[GGA-PBE] CuPt-ordered GaAlAs2 (R3m): density ρ = 4.328 g/cc, mean NN distance = 2.484 Å, cell parameter a = 4.060 Å, unit-cell parameter c = 19.88 Å, average distance from the As site to its 4 nearest neighbors = 2.486 Å
[PBE+D3(BJ)] BiSb₃S₆ (Cm, monoclinic): density ρ = 5.267 g/cc, mean NN distance = 2.677 Å, cell parameter a = 18.31 Å, unit cell dimension b = 3.909 Å, unit-cell parameter c = 6.804 Å, conventional unit cell angle β = 97.06 deg
[r²SCAN] In₂YAlN₄ (Fmm2, orthorhombic): density ρ = 5.690 g/cc, mean NN distance = 2.017 Å
[GGA-PBEsol] Al₂SbAs (F4̄3m, cubic): density ρ = 3.995 g/cc, mean NN distance = 2.529 Å, cell parameter a = 11.86 Å
[r2SCAN+D3(BJ)] Al₄N₃As (P3m1, trigonal) (remark: doubtful: the cell may not be fully relaxed): density ρ = 2.433 g/cc, unit-cell parameter c = 36.61 Å
[GGA-PBEsol] AuZn (R3̄m, rhombohedral): density ρ = 13.96 g/cc, mean NN distance = 2.732 Å, cell parameter a = 2.884 Å, unit-cell parameter c = 12.99 Å, minimum nearest-neighbour distance for Au = 2.732 Å
[GGA-PBEsol] In₃ScO₆ (R3̄, rhombohedral), R3̄ atomic arrangement with 50% mixed pairs: density ρ = 6.503 g/cc, mean NN distance = 2.097 Å, cell parameter a = 5.448 Å, unit-cell parameter c = 28.93 Å
[GGA-PBEsol] Ti₃NiSi₈ (Cmmm, orthorhombic): density ρ = 3.866 g/cc, mean NN distance = 2.488 Å, cell parameter a = 6.861 Å, unit cell dimension b = 15.12 Å, unit-cell parameter c = 3.536 Å, average distance from the Ti site to its 8 nearest neighbors = 2.596 Å